Computed values

Zr$_{2}$Ca$_{2}$Se$_{3}$Te$_{3}$ (Amm2, #38) by vdW-DF-cx -> DOS within ~0.2 eV of E$_{F}$ 0.194 states/eV per atom